1. Zr3Ru2Ir (space group P4/mmm): r²SCAN E_form -0.77 eV per atom
2. Pd3 Sc2 Sm1 (space group P4/mmm, no. 123): PBEsol D_calc 8.199 g/cm^3, average nearest-neighbor distance 2.833 Å, lattice constant a 3.314 Å, lattice parameter c 10.32 Å, average distance from Sm to its 14 nearest neighbors 3.246 Å
3. Ti4 V1 (space group I4/m, no. 87): r²SCAN average volume per atom 16.5 Å³/atom
4. Hf1 Te4 V1 (space group P-3m1, no. 164), (2,2) superlattice: r²SCAN+D3(BJ) density of states N(E) averaged over approximately EF ± 0.4 eV 0.525 states/eV per atom, degree of spin polarisation around EF 56.73 %, elastic modulus C11 51.71 GPa, elastic modulus C12 49.25 GPa, elastic modulus C13 14.35 GPa, elastic modulus C33 42.43 GPa
5. Ir2 Ni1 Pt1 (space group I-4m2, no. 119): AM05 density of states N(E) averaged over approximately EF ± 0.4 eV 1.180 states/eV per atom
6. CdHgSeS (space group R3m), 1 + 1 superlattice: PBEsol average volume per atom 21.3 Å³/atom
7. Ba1 Lu2 O2 (space group I4/mmm, no. 139): SevenNet-0 (machine-learned potential) Voigt–Reuss–Hill shear modulus 15.38 GPa, E_VRH 41.58 GPa, elastic modulus C11 70.28 GPa, elastic modulus C12 52.61 GPa, elastic modulus C13 32.66 GPa, elastic modulus C33 55.84 GPa
8. As2 Hg1 P2 Zn1 (space group C2, no. 5), (1,1) superlattice: vdW-DF3-opt2 computed energy band gap 0.00 eV